When Se substituting for P in AlGaNP in R3m (1 in 7) is calculated with DFT (PBEsol), the substitution energy is -0.32 eV.
We ran HSE06@PBE on a (112̄0)-oriented surface of trigonal cadmium zinc sulfide CdZnS₂ in P3m1 (6.0-Å-thick slab) and found that its theoretical E_gap is 3.20 eV.
We ran DFT-LDA on monoclinic Bi₂Sb₂SeTe₅ in Pm (remark: without LO-TO splitting) and found that its highest phonon wavenumber at q = 0 (without LO–TO splitting) is 162 1/cm.
We ran PET-OMAD-S (machine-learned potential) on a neutral Te vacancy in wurtzite ZnTe in P63mc (36-atom cell, Zn-rich) and found that its formation energy is 2.30 eV.